Within r²SCAN, the Ca-Eu-Pd-Tl compound CaEuPd₄Tl₂ in P6̄m2, #187 is found to have a Tl 6s electron count per atom (filled states) of 1.4, a Tl 6s-band center vs. EF (occupied states) of -7.03 eV, a Tl 6p electron count per atom (filled states) of 2.0 and a Tl 6p-band center vs. EF (occupied states) of -2.68 eV. Within r²SCAN, D022 HfGa3 in I4/mmm is found to have a Hf 5d electron count per atom (filled states) of 3.4, a Hf 5d-band center vs. EF (occupied states) of -2.39 eV, a Ga 4s electron count per atom (filled states) of 1.0, a Ga 4s-band center vs. EF (occupied states) of -6.34 eV, a Ga 4p electron count per atom (filled states) of 2.0 and a Ga 4p-band center vs. EF (occupied states) of -3.73 eV. titanium cobalt germanide (TiCo₆Ge₆) in P6/mmm, #191 was studied in r²SCAN, where its Ge 4p electron count per atom (filled states) equals 2.9 and its Ge 4p-band center vs. EF (occupied states) equals -4.40 eV. Within r²SCAN, Pr₂O₂(CN₂) in P3̄m1, #164 is found to have a Pr 5d electron count per atom (filled states) of 1.2, a VBM-referenced center of mass of the occupied Pr 5d partial DOS of -2.50 eV, a C 2p electron count per atom (filled states) of 1.9, a VBM-referenced center of mass of the occupied C 2p partial DOS of -4.41 eV, an O 2p electron count per atom (filled states) of 4.8 and a VBM-referenced center of mass of the occupied O 2p partial DOS of -1.81 eV.